{"compound": "Sn3Ag2", "space_group": "P-3m1", "system": "keeping the Ag2In3 lattice", "method": "hybrid DFT (HSE06)", "calculated band gap [eV]": 0.00}
{"compound": "KNa3Te2", "space_group": "P-4m2", "method": "DFT (r2SCAN)", "mean electron effective mass [m_e]": 0.26}
{"compound": "Al6AsSb5", "space_group": "Pmm2", "method": "rMS-RPBEl", "mean electron effective mass [m_e]": 0.21}
{"compound": "BeGeAs2", "space_group": "I-42d", "method": "HISS", "calculated band gap [eV]": 1.60}
{"compound": "antimony sulfochloride", "space_group": "C2/m", "method": "evGW0@PBEsol", "calculated smallest direct gap [eV]": 2.649}
{"compound": "Cs2CaCd2Se4", "space_group": "C2/m", "method": "r2SCAN+D3(BJ)-ATM", "volume [Å³/atom]": 31.8}
{"compound": "NiPtCo2Cu2", "space_group": "P4/mmm", "system": "+1% biaxial strain parallel to (001)", "method": "DFT (r2SCAN)", "remark": "without LO-TO splitting", "highest zone-center phonon frequency [cm-1]": 272}
{"compound": "InHg2CuTe4", "space_group": "Cm", "system": "+1.2% biaxial strain parallel to (010)", "method": "MACE-MPA-0 (machine-learned potential)", "lowest optical phonon at the zone centre (negative if imaginary) [cm⁻¹]": 21.86}
{"compound": "AlTiC2", "space_group": "P3m1", "system": "keeping the WAlC2 lattice", "method": "DFT (r2SCAN)", "mean Fermi velocity [10⁵ m/s]": 1.683, "spin polarisation near the Fermi level [%]": -92.91}
{"compound": "CoSi", "space_group": "Pnma", "system": "+0.5% uniaxial strain along [010]", "method": "SevenNet-0 (machine-learned potential)", "energy relative to the unstrained cell [meV/atom]": 0.086, "uniaxial stress, positive in tension [GPa]": 0.462}
{"compound": "Nb3Sc", "space_group": "P6_3/mmc", "method": "hybrid DFT (HSE06)", "density of states within about 0.2 eV of the Fermi level [states/eV per atom]": 0.792}
{"compound": "Zn4Cu3Ti", "space_group": "P4/mmm", "method": "DFT (r2SCAN)", "density of states within about 0.2 eV of the Fermi level [states/eV per atom]": 0.492}
{"compound": "SnPbS2", "space_group": "Pmc2_1", "method": "PET-OMat-S (machine-learned potential)", "remark": "doubtful: it includes the strain energy of another functional's geometry", "formation energy [eV/atom]": -0.49}
{"compound": "Al3NP2", "space_group": "P3m1", "method": "DFT (r2SCAN)", "mean electron effective mass [m_e]": 0.21}
{"compound": "monoclinic copper germanium sulfide", "method": "DFT (r2SCAN)", "remark": "without LO-TO splitting", "highest zone-center phonon frequency [cm-1]": 398}
{"compound": "BiLi2KS4", "space_group": "I-42m", "method": "SevenNet-0 (machine-learned potential)", "elastic constant C44 [GPa]": 10.15, "Poisson's ratio (Hill average)": 0.323, "longitudinal speed of sound in a polycrystal [km/s]": 3.391, "transverse speed of sound in a polycrystal [km/s]": 1.734, "elastic Debye temperature [K]": 196.4}